Rb2BaFeO4 (I-4, No. 82) | r2SCAN+U shifted to the HSE06 gap | energy at which direct absorption first reaches 1 per micrometre 3.00 eV | calculated onset–gap separation (E_onset − E_gap) 0.10 eV | energy at which direct absorption first reaches 10 per micrometre 3.06 eV | absorption coefficient at 589 nm from direct transitions 0.00 per μm | limiting efficiency of a 0.5-micrometre-thick solar cell based on the direct absorption spectrum 4.4 %
Tl2CdBr4 (Pbam, No. 55) | r2SCAN+rVV10 shifted to the HSE06 gap | energy at which direct absorption first reaches 1 per micrometre 3.72 eV | calculated onset–gap separation (E_onset − E_gap) 0.20 eV | energy at which direct absorption first reaches 10 per micrometre 4.34 eV | absorption coefficient at 589 nm from direct transitions 0.00 per μm | limiting efficiency of a 0.5-micrometre-thick solar cell based on the direct absorption spectrum 0.4 %
TlYBeF6 (P2_1/m, No. 11) | r2SCAN shifted to the HSE06 gap + SOC | energy at which direct absorption first reaches 1 per micrometre 6.48 eV | calculated onset–gap separation (E_onset − E_gap) 0.15 eV | energy at which direct absorption first reaches 10 per micrometre 6.48 eV | absorption coefficient at 589 nm from direct transitions 0.00 per μm | limiting efficiency of a 0.5-micrometre-thick solar cell based on the direct absorption spectrum 0.0 %
CaLa2MnO6 (R-3, No. 148) | r2SCAN+U shifted to the HSE06 gap | energy at which direct absorption first reaches 1 per micrometre 4.31 eV | calculated onset–gap separation (E_onset − E_gap) 0.09 eV | energy at which direct absorption first reaches 10 per micrometre 4.43 eV | absorption coefficient at 589 nm from direct transitions 0.00 per μm | limiting efficiency of a 0.5-micrometre-thick solar cell based on the direct absorption spectrum 0.0 %